Simulation summary

Formula & Space group & System & Functional & Remark & net spin magnetisation per cell [μB] & Largest on-site spin moment [μB] \\
\hline
Li2O & R-3m & Zn substituting for Li, under +1.6% of biaxial strain in the (111) plane, 1 in 16 & PBEsol+D3(BJ) & doubtful: the moment doesn't fit the electron count, so bands are partly filled on this k-mesh & 0.531 & 0.104 \\
hafnium(IV) sulfide & - & Va$_{\mathrm{Hf}}^{0}$ defect in a sheet, 36-site supercell & GGA-PBE & doubtful: the moment doesn't fit the electron count, so bands are partly filled on this k-mesh & 3 & 0.278 \\
trigonal magnesium cadmium zinc oxide (Mg$_{2}$CdZnO$_{4}$) & P3m1 & Va$_{\mathrm{Cd}}^{0}$ defect, 32-site supercell & GGA-PBE & doubtful: the moment doesn't fit the electron count, so bands are partly filled on this k-mesh & 1.833 & 0.383 \\
cubic cesium rubidium tin iodide (CsRbSnI$_{6}$) & F$\bar{4}$3m & Nb$_{\mathrm{Sn}}$ defect, 1 out of 4 & BLYP & doubtful: the moment doesn't fit the electron count, so bands are partly filled on this k-mesh & 0.748 & 0.394 \\
trigonal ordered In₀.₅Al₀.₂₅Ga₀.₂₅S₀.₂₅Se₀.₇₅ & P3m1 & Fe_Al, 1 of 4 replaced & PBE+D3(BJ) & - & 3 & 2.774 \\
monoclinic scandium aluminum nitride (Sc$_{3}$AlN$_{4}$) & C2/m & Va$_{\mathrm{Sc}}^{0}$ defect (site 1 of 2), 32-site supercell & GGA-PBE & doubtful & 0.378 & 0.072 \\
rhombohedral scandium zinc indium oxide (ScZnInO$_{4}$) & R3m & Ti$_{\mathrm{Sc}}$ defect, 1 out of 4 & LDA & doubtful & 0.249 & 0.092 \\
trigonal GaIn$_{3}$Se$_{3}$S & P3m1 & N$_{\mathrm{S}}$ defect, biaxially strained by -3% in the ordered crystal's own (0001) plane, 1 out of 4 & r²SCAN+D3(BJ)-ATM & - & 0.994 & 0.409 \\
Al2O3 & R3m & N substituting for O (site 2 of 3), under -2% of biaxial strain in the (0001) plane, 16.7% N & GGA-PBE & - & 1 & 0.633 \\
ScInN2 & R-3m & Fe substituting for In, 1 in 8 & GGA-PBE & - & 5 & 3.575 \\
SiGeN2O & P21 & As substituting for O, 16.7% As & r²SCAN & - & 1 & 0.396 \\
rhombohedral magnesium silicon nitride & R3m & C$_{\mathrm{N}}$ defect (4-fold site), doped with 7.14% carbon & GGA-PBEsol & - & 0.999 & 0.312 \\